Simulation summary

Rh₂PtSn₄ intermetallic (space group R-3m) by r²SCAN → C11 175 GPa, C12 118 GPa, C13 94.9 GPa, C33 211 GPa, C44 68.2 GPa, C14 3.0 GPa
C₂H₇MnO₈P (space group P2₁/c) by r2SCAN+U+rVV10 → mdh* 13 m₀, VB effective density of states at 300 K 1.2e+21 per cm³, spacing between the uppermost valence band and the next one of like spin 0.01 eV
C₁₅H₈O₄ (space group P-1) by r2SCAN+rVV10 shifted to the HSE06 gap → 589 nm index of refraction with vibration direction approximately normal to (100) 1.55, RI at 589 nm (vibration direction 12° from b) 2.29, principal refractive index at 589 nm (axis inclined 15° to c) 2.46
Ce₆Mg₂₃As (cerium magnesium arsenide) (space group Fm-3m) by r²SCAN → average Bader volume of Ce 28.4 Å³, average Bader volume of Mg 24.7 Å³, average Bader volume of As 33.2 Å³
La2RhGe3 (space group P6/mmm) by r²SCAN → ΔHf -0.97 eV per atom
Pb2InUS6 (space group R3) by r2SCAN+rVV10 shifted to the HSE06 gap → static refractive index n(0) 2.82, high-frequency dielectric constant ε∞ 7.95, optical constant n at 589 nm 3.19, Δn (long-wavelength limit) 0.106, optical anisotropy Δn (589 nm) 0.147, direct absorption onset at α = 1 μm⁻¹ 2.31 eV
Y₂ScZrAs₄ (yttrium scandium zirconium arsenide) (space group P2/m) by r²SCAN → ΔHf -1.63 eV per atom
LaEuCuO4 (space group I4mm) by r2SCAN+U → ΔHf -2.74 eV per atom
Fr2MgFe(CN)6 (space group Fm-3m) by HSE → calculated Eg 5.72 eV
Ru₃FeLa₄As₄O₄ (space group P-42m) by r²SCAN → volume per atom 18.2 Å3/atom
Y6BiAs3S2 (space group C2/m) by r²SCAN → Y 4d orbital occupancy per atom 2.0, Bi 6s orbital occupancy per atom 1.5, Bi 6s-band center vs. EF (occupied states) -11.37 eV, Bi 6p orbital occupancy per atom 3.8, Bi 6p-band center vs. EF (occupied states) -2.69 eV, As 4s orbital occupancy per atom 1.5
CaHf₁₅O₃₁ (calcium hafnium oxide) (space group P1) by r2SCAN shifted to the HSE06 gap → static refractive index n(0) 2.05, high-frequency dielectric constant ε∞ 4.18, optical constant n at 589 nm 2.08, Δn (long-wavelength limit) 0.054, optical anisotropy Δn (589 nm) 0.058, Abbe number Vd 47
SrH₄S₃O₁₂ (space group P-1) by r2SCAN+rVV10 → hole effective mass along [010] 23 m₀
Pd₂AuAl₂ intermetallic (space group P4/mbm) by r²SCAN → ⟨q_Bader⟩(Pd) -1.50 e, ⟨q_Bader⟩(Au) -0.72 e, ⟨q_Bader⟩(Al) 1.86 e
K₃ReO₂C₄N₄ (space group P-1) by HSE → calculated Eg 3.93 eV
Na₂LiPaSe₄ (sodium lithium protactinium selenide) (space group P2/m) by r2SCAN+rVV10 → m*_DOS (electrons) 11 m₀, effective density of states for electrons at T = 300 K 9.7e+20 per cm³, splitting between the lowest and second-lowest conduction bands 0.07 eV, hole effective mass 1.3 m₀, mdh* 4.0 m₀, VB effective density of states at 300 K 2e+20 per cm³